First-principles data

tetragonal MgSc₂CSn (P4/mmm, #123) by HSE → formation energy -0.69 eV per atom
tetragonal YLa₂Al (I4̄m2, #119) by mBEEF → formation energy -0.15 eV per atom
LaLuCN2O2 (P3m1) by r²SCAN → formation energy -2.36 eV per atom
trigonal Lu₃C₂ (P3̄m1, #164) by r2SCAN+SOC → formation energy -0.56 eV per atom
orthorhombic Ti₃MoC₂Si₂ (Pmm2, #25) by HSE → formation energy -0.28 eV per atom
cubic In₂SrBaO₆ (Fm3̄m, #225) by TPSS → formation energy -1.79 eV per atom
CdHgZn2Se4 (P-42m) by MS-B86bl → formation energy -0.49 eV per atom
monoclinic BiSn₂Ga₂Zn₂Sb₅ (C2, #5) by r²SCAN → formation energy -0.09 eV per atom
rhombohedral In₇P₄Sb₃ (R3m, #160) by PBEsol+D3 (remark: doubtful: it includes the strain energy of another functional's geometry) → formation energy -0.09 eV per atom
orthorhombic Sn₂AlGaNi₄ (Pmmm, #47) by r²SCAN → formation energy -0.17 eV per atom
monoclinic Zn₂Cd₂SeS₃ (C2, #5) by HSE (remark: doubtful: it includes the strain energy of another functional's geometry) → formation energy -0.85 eV per atom
orthorhombic GaZnAsO (Pca2₁, #29) by r2SCAN+rVV10 → formation energy -0.92 eV per atom
rhombohedral Zr₃Si₃N₈ (R3̄m, #166) by optB88-vdW → formation energy -1.18 eV per atom
TiSiO4 (I-4) by GGA-PBEsol → formation energy -2.95 eV per atom
trigonal W₂NbTaC₂ (P3m1, #156) by r2SCAN-L (remark: doubtful: it includes the strain energy of another functional's geometry) → formation energy -0.34 eV per atom
MgIn2Se4 (Fd-3m) by PET-OMat-S (machine-learned potential) → formation energy -0.71 eV per atom
monoclinic GaAlIn₂O₆ (Cm, #8) by HSE06+D3(BJ) → formation energy -2.05 eV per atom
Cr3Si-type PtMo₃ by GGA-PBEsol → formation energy -0.12 eV per atom
monoclinic AlCsTe₂ (C2, #5) by GGA-PBEsol → formation energy -0.78 eV per atom
hexagonal Ir₂Si (P6̄2m, #189) by GGA-PBEsol → formation energy -0.34 eV per atom
rhombohedral SnAg₂Ba (R3̄m, #166) by HSE → formation energy -0.37 eV per atom
Nb5Ir (Cmmm) by r²SCAN → formation energy -0.30 eV per atom
rhombohedral Pd₂BaGe (R3̄m, #166) by GGA-PBEsol → formation energy -0.66 eV per atom
GaInAsBi (P3m1) by LAK (remark: doubtful: it includes the strain energy of another functional's geometry) → formation energy -0.20 eV per atom